Ca2CuZn4Ge3 (calcium copper zinc germanide) (P-4m2), neutral Ge vacancy defect (VGe) (4-fold site), 30-atom cell by DFT (LDA) -> average DOS within approximately ±0.4 eV of the Fermi level 0.337 states/eV per atom
Ti-In compound Ti5In4 (I4/mmm), (110) surface, 7.1 Å film by DFT-r2SCAN -> surface energy σ 1.76 J/m^2
Bi2S2Te (R-3m), atomically thin sheet, 3 layers by r²SCAN+D3(BJ) -> computed smallest direct gap 1.518 eV
In3Ga4P3As4 (R3m), Cd substituting for In (next to 4 As), 1 in 9 by DFT-r2SCAN (remark: doubtful: the moment doesn't fit the electron count, so bands are partly filled on this k-mesh) -> computed HOMO-LUMO energy gap ΔEHL 0.000 eV
Sr-Pd-Ga compound Sr2PdGa10 (I4/mmm) by PET-OMAD-S (machine-learned potential) (remark: without LO-TO splitting) -> highest Γ-point phonon frequency 227 cm^-1
Sc-Ta-Co-Bi compound ScTaCo2Bi2 (Pmn21) by HSE03+SOC -> computed band gap 0.91 eV
YCo2Ga2 (Cmme), Zr substituting for Y, 1 in 6 by vdW-DF-cx -> average DOS within approximately ±0.4 eV of the Fermi level 0.758 states/eV per atom
Sc4OsCl4 (scandium osmium chloride) (C2/c), (110) surface, 15.9 Å film by DFT-r2SCAN -> computed band gap 0.88 eV
Nb-Rh-Co compound Nb2RhCo (P4/mmm), (110) surface, 7.9 Å film by PET-OMat-S (machine-learned potential) -> surface energy σ 2.18 J/m^2
Mo3WS2Se6 (Pm), Cr at the Mo position (CrMo) (site 2 of 3), 1 in 6 by r²SCAN+rVV10 -> substitutional energy 1.07 eV
TaHf7C6N2 (Cm), neutral C vacancy defect (VC) (site 4 of 6), 48-atom cell by DFT-HSE06 -> average DOS within approximately ±0.4 eV of the Fermi level 0.157 states/eV per atom
GdCuO3 (gadolinium copper oxide) (Pnma), (100) surface, 12.5 Å film by HISS -> total magnetic moment per atom 1.40 Bohr magnetons per atom